{"compound": "V5SiC2", "space_group": "Immm", "method": "r²SCAN", "theoretical VBM–CBM gap [eV]": 0.00}
{"compound": "ordered Cs0.5K0.5BH4", "space_group": "R-3m", "method": "r²SCAN", "theoretical VBM–CBM gap [eV]": 6.15}